Computed values

Within r2SCAN, an added F atom (bonded to 1 Ti at 2.12 Å and 2 Zr at 2.14 to 2.25 Å; 2.1 Å into the orthorhombic Hf0.5Zr0.5O2 from the electrode's outer plane that the polarization points away from) at interstitial F (2.1 Å into the orthorhombic Hf0.5Zr0.5O2 from the electrode's outer plane that the polarization points away from) in a stack of orthorhombic-phase Hf0.5Zr0.5O2 with TiN(111) top and bottom electrodes and 5.6 O atoms added per nm² (remark: one small model of the interface; the oxide has a head-to-head domain wall) is found to have a Bader charge on F in the ground state of -0.79 e and a screening charge (electrons gained) on the core-hole atom in bands within roughly 1 eV of EF of 0.00.
Within HSE06 on r2SCAN geometries, an O atom (bonded to 2 Ga and 1 Zn; 2.50 Å from the defect) at interstitial H (charge -1; as H on metal; nearest metals Zn at 1.7 Å, Zn at 1.7 Å, Zn at 2.8 Å, Zn at 3.1 Å and Ga at 3.2 Å) in amorphous gallium zinc oxide with an atomic Ga:Zn ratio of 1:1 (remark: such values missed their lab check; a learned potential made the glass; usually not the lowest form at this charge) is found to have an electric quadrupole coupling constant C_Q of the O-17 nucleus of 5.63 MHz.
An O atom (bonded to 4 In; 3.34 Å from the defect) at interstitial H (charge -1; as a hydroxyl; nearest metals In at 2.4 Å, In at 2.5 Å, In at 2.7 Å, In at 2.9 Å and In at 2.9 Å) in amorphous In2O3 was studied in r2SCAN (remark: not checked against measurements; a learned potential made the glass; it may ionize in a larger cell; metals trap two of the electrons, and in HSE06 such forms are almost never as stable as charge +1; includes a lasting rearrangement of the glass; without the cell's charged background, about 0.2 eV higher per unit of positive charge; with the core hole its sign may differ), where its initial-state oxygen 1s core-electron binding energy minus its mean value in the film without defects equals 0.39 eV and its initial-state contribution to the O 1s binding energy shift, referenced to the same atom with no defect present equals 0.03 eV.
Vanadium (V, which isn't a vacancy) on Si's site in 3C-SiC [F-43m] (net spin 1 μB at charge 0 and 2 μB at charge -1) was studied in HISS (remark: such values missed their lab check), where its emission bandwidth at 0 K for hole capture by a center of charge -1 equals 0.45 eV.